DFT results

TlInTi2O7 (C2) / PBEsol+DMFT / calculated VBM–CBM gap: 3.69 eV
MoTi3C2Si2 (Pmm2) / SOGGA / ΔEf: -0.30 eV/atom
Ni4AuCuSn2 (Amm2) / PBEsol / density of electronic states g(E) within roughly 0.2 eV on either side of the Fermi level: 0.597 states/eV per atom / Voigt–Reuss–Hill shear modulus: 40.63 GPa / VRH-averaged elastic modulus E: 112.9 GPa / νH: 0.390 / isotropic aggregate VP: 4.483 km/s / polycrystalline transverse sound velocity: 1.906 km/s
H5NI2 (Imm2) / rVV10 / ΔEf: -0.43 eV/atom